DFT results

DFT-r2SCAN gives the Hg_Ir defect in A15 IrTi3 (1 out of 8) (remark: doubtful: it includes the strain energy of another functional's geometry) a substitution energy of 1.77 eV.

DFT-PBEsol predicts that the Ti_Nb defect in Nb2TaC3 [No. 164] (1 out of 8) has a substitution energy of -0.78 eV.

DFT-r2SCAN predicts that the Co_Ga defect in AlGaO3 [No. 148] (1 out of 8) has a substitution energy of 3.00 eV.

DFT-PBE predicts that the Ga_Si defect (site 2 of 3) in ordered Ge0.7Si0.3 [No. 8] (1 out of 9) (remark: doubtful) has a substitution energy of 0.14 eV.

DFT-PBEsol predicts that the Ge_Al defect in fluorite-type platinum dialuminide (1 out of 16) has a substitution energy of 0.62 eV.

DFT-PBE gives the Zr_Y defect (site 2 of 2) in ScY2LaO6 [No. 146] (1 out of 6) a substitution energy of 1.63 eV.

PW91 predicts that the Pd_Ni defect (site 2 of 2) in Ni3CoFe2B6 [No. 38] (1 out of 6) (remark: doubtful: it includes the strain energy of another functional's geometry) has a substitution energy of 1.21 eV.

DFT-PBE gives Sb substituting for Be in Be4TeO7 [F-43m] (1 in 16) a substitution energy of 8.17 eV.

PET-OMat-S (machine-learned potential) gives the Sb_S defect in ordered GaTe0.25S0.25Se0.5 [No. 156] (1 out of 4) (remark: doubtful: it includes the strain energy of another functional's geometry) a substitution energy of 1.51 eV.

PET-OMAD-S (machine-learned potential) predicts that the Si_As defect in Ni2CaAs2 [No. 139] (1 out of 10) has a substitution energy of -0.18 eV.

DFT-r2SCAN gives As substituting for Se (site 1 of 3) in Mg4TeSe3 [R3m] (under -3% of biaxial strain in the (0001) plane (on the ordered crystal's own axes), 1 in 12) (remark: doubtful: it includes the strain energy of another functional's geometry) a substitution energy of 2.90 eV.

DFT-PBEsol gives the Bi_Re defect in ReMoS2Te2 [No. 44] (1 out of 4) a substitution energy of 2.42 eV.

DFT-PBE predicts that the Si_Ga defect (site 3 of 3) in ordered Ga0.6Al0.4As0.8Sb0.2 [No. 8] (1 out of 9) (remark: doubtful: it includes the strain energy of another functional's geometry) has a substitution energy of 1.20 eV.

DFT-PBEsol predicts that the Zr_Hf defect (next to 2 C and 4 N) in Hf3C2N [No. 139] (1 out of 15) has a substitution energy of 0.07 eV.

PBE+D3(BJ) gives the N_S defect in ordered AlSe0.5S0.5 [No. 187] (1 out of 8) a substitution energy of 1.62 eV.

DFT-PBEsol predicts that the Fe_Co defect in CoRh [No. 187] (1 out of 18) has a substitution energy of -0.06 eV.

MACE-MPA-0 (machine-learned potential) gives the P_As defect (site 2 of 3) in ordered AlAs0.75Sb0.25 [No. 160] (1 out of 12) a substitution energy of -0.17 eV.

MACE-MPA-0 (machine-learned potential) predicts that the Ta_Nb defect in delta-Ni3Nb (1 out of 8) has a substitution energy of -0.26 eV.

DFT (LDA) gives the Ge_Sn defect in SnCu2Ag [No. 187] (1 out of 8) (remark: doubtful: it includes the strain energy of another functional's geometry) a substitution energy of 0.18 eV.

DFT-PBEsol predicts that P substituting for Te in PtSeTe [P3m1] (1 in 9) has a substitution energy of 0.28 eV.

PET-OMAD-S (machine-learned potential) gives the Ba_Sr defect in Nb3SrO6 [No. 160] (1 out of 7) a substitution energy of 0.39 eV.

AM05 predicts that Cu substituting for Ru in C15 LaRu2 [Fd-3m] (1 in 16) (remark: doubtful: it includes the strain energy of another functional's geometry) has a substitution energy of -0.56 eV.

SevenNet-0+D3(BJ) (machine-learned potential) predicts that the As_Ge defect (site 7 of 8) in SnGe4Si [No. 156] (1 out of 24) has a substitution energy of 0.26 eV.

DFT-r2SCAN gives Si substituting for Ga (site 1 of 5) in InGa5N6 [P3m1] (1 in 15) a substitution energy of 0.00 eV.

MACE-MPA-0 (machine-learned potential) gives the Al_Sn defect in a sheet of TiMgSnTe4 (1 out of 4) a substitution energy of 0.28 eV.

r²SCAN+SOC predicts that Sb substituting for Mo (site 2 of 2) in delta-MoN [P63mc] (1 in 16) (remark: doubtful: it includes the strain energy of another functional's geometry) has a substitution energy of 6.01 eV.

SCAN predicts that the Ir_Ru defect in Al2NiRu [No. 123] (1 out of 8) (remark: doubtful: it includes the strain energy of another functional's geometry) has a substitution energy of -0.91 eV.

PBE+D3(BJ) predicts that N substituting for O (site 2 of 4) in CdZn3O4 [P3m1] (1 in 16) (remark: doubtful: it includes the strain energy of another functional's geometry) has a substitution energy of 4.39 eV.

DFT-PBEsol predicts that the Pb_In defect (site 1 of 3) in ordered In0.6Ga0.4N [No. 8] (1 out of 9) has a substitution energy of 1.95 eV.

DFT-r2SCAN predicts that the P_S defect (8-fold site) in Cu4RbS3 [No. 123] (1 out of 12) (remark: doubtful: it includes the strain energy of another functional's geometry) has a substitution energy of 0.05 eV.

PET-OMAD-S (machine-learned potential) gives the Mo_Nb defect in NbHfC2 [No. 166] (1 out of 7) a substitution energy of 1.47 eV.

PW91 predicts that the Al_Si defect in β-trisilicon tetranitride [No. 176] (1 out of 12) (remark: doubtful: it includes the strain energy of another functional's geometry) has a substitution energy of 1.19 eV.